| Crystal | System | Method | Remark | Electronic energy of the reactant complex relative to the separated reactants [kJ/mol] | Electronic energy of the first transition state relative to the separated reactants (Si-F forms) [kJ/mol] | Electronic energy of the intermediate relative to the separated reactants (adduct) [kJ/mol] | Electronic energy of the product complex relative to the separated reactants [kJ/mol] |
|---|---|---|---|---|---|---|---|
| aqueous-phase reaction of F⁻ with SiH(SiH$_3$)$_2$-SiH$_3$ (Si cluster model) that breaks the Si-Si bond | no further explicit waters, etchant at 1 mol/L, associative path | ωB97M-V/SMD//B3LYP-D4 | this method missed its lab check; with so few waters the separated reactants lie too high, so the etchant seems too reactive | -33.4 | -29.1 | -49.6 | 1.0 |